First-principles data

When GaAl2Sb3 (P3m1) is calculated with PET-OMAD-S (machine-learned potential) (remark: without LO-TO splitting), the highest phonon wavenumber at q = 0 (without LO–TO splitting) is 321 cm^-1.
We ran GGA-PBEsol on SrSF (C2/m) (remark: without LO-TO splitting) and found that its highest phonon wavenumber at q = 0 (without LO–TO splitting) is 505 cm^-1.
When Ag3AuSe2 (R32) (-2% [11-20] uniaxial strain) is calculated with PET-MAD-S 1.6 (machine-learned potential) (remark: without LO-TO splitting), the highest phonon wavenumber at q = 0 (without LO–TO splitting) is 200 cm^-1.
We ran r2SCAN meta-GGA on Pd2PtAu (P4/mmm) (remark: without LO-TO splitting) and found that its highest phonon wavenumber at q = 0 (without LO–TO splitting) is 192 cm^-1.
When LiK2BiF6 (R-3) is calculated with r2SCAN meta-GGA (remark: without LO-TO splitting), the highest phonon wavenumber at q = 0 (without LO–TO splitting) is 469 cm^-1.
We ran r2SCAN meta-GGA on Ta3W2 (R-3m) (remark: without LO-TO splitting) and found that its highest phonon wavenumber at q = 0 (without LO–TO splitting) is 187 cm^-1.
When W5Mo4 (I4/mmm) is calculated with EAM (force field) (remark: without LO-TO splitting), the highest phonon wavenumber at q = 0 (without LO–TO splitting) is 252 cm^-1.
When Ca2AsCl (P4/mmm) is calculated with PET-MAD-S 1.6 (machine-learned potential) (remark: without LO-TO splitting), the highest phonon wavenumber at q = 0 (without LO–TO splitting) is 226 cm^-1.
When β-cuprous mercuric iodide (-1.5% [001] uniaxial strain) is calculated with DFT-LDA (remark: without LO-TO splitting), the highest phonon wavenumber at q = 0 (without LO–TO splitting) is 160 cm^-1.
When Pd2Cu2Sn (I4mm) is calculated with MACE-MPA-0 (machine-learned potential) (remark: without LO-TO splitting), the highest phonon wavenumber at q = 0 (without LO–TO splitting) is 172 cm^-1.
We ran HSE06 hybrid DFT on Ti8In (I4/mmm) (remark: without LO-TO splitting) and found that its highest phonon wavenumber at q = 0 (without LO–TO splitting) is 294 cm^-1.
We ran rev-vdW-DF2 on Bi2S2Se (R-3m) (remark: without LO-TO splitting) and found that its highest phonon wavenumber at q = 0 (without LO–TO splitting) is 247 cm^-1.
We ran r2SCAN meta-GGA on Cd4S2SeTe (Amm2) (remark: without LO-TO splitting) and found that its highest phonon wavenumber at q = 0 (without LO–TO splitting) is 263 cm^-1.
We ran r2SCAN meta-GGA on Zn4AsPN6 (Cm) ((010) plane strained biaxially by -1%) (remark: without LO-TO splitting) and found that its highest phonon wavenumber at q = 0 (without LO–TO splitting) is 959 cm^-1.
We ran HSE06 hybrid DFT on Ca2Cu3Si (R-3m) (remark: without LO-TO splitting) and found that its highest phonon wavenumber at q = 0 (without LO–TO splitting) is 249 cm^-1.
We ran GGA-PBEsol on ScGa6AlN8 (P-42m) (remark: without LO-TO splitting) and found that its highest phonon wavenumber at q = 0 (without LO–TO splitting) is 738 cm^-1.